{"formula": "Hf_Zn near the a-HfO2/a-InGaZn4O7 interface", "case": "2.1 Å from interface 1 in a-InGaZn4O7, coordinated by 4 O", "xc": "DFT-r2SCAN", "remark": "one site in one model; shallow levels aren't counted", "stable defect charge from VBM to CBM of amorphous InGaZn4O7 [e]": 2}
{"formula": "interstitial F near the interface of amorphous Al2O3 on amorphous InGaZn4O7", "case": "0.9 Å into the amorphous Al2O3 from interface 1, bonded to 1 Al + 1 Ga + 1 Zn at charge -1", "xc": "DFT-HSE06", "remark": "one site in one model; shallow levels aren't counted", "stable defect charge from VBM to CBM of amorphous InGaZn4O7 [e]": -1}